First-principles data

HgCd2O3 (space group R-3m) by MACE-MPA-0 (machine-learned potential) -> bulk modulus B_0 92 GPa
Nb2Y2C3 (space group C2/m) by MACE-MPA-0 (machine-learned potential) -> bulk modulus B_0 123 GPa
Si3GeS8 (space group P1) by rVV10 -> bulk modulus B_0 20 GPa
Al4RhIr3 (space group I4/mmm) by PET-OMAD-S (machine-learned potential) -> bulk modulus B_0 218 GPa
Rh6IrFe2 (space group C2/m) by PBEsol -> bulk modulus B_0 269 GPa
Al3PtCo2Zr3 (space group P-62m) by MACE-MPA-0 (machine-learned potential) -> bulk modulus B_0 143 GPa
Nb2WGe2 (space group P4/mbm) by PBEsol -> bulk modulus B_0 210 GPa
K2GeF6 (space group P-3m1) by PBEsol -> bulk modulus B_0 30 GPa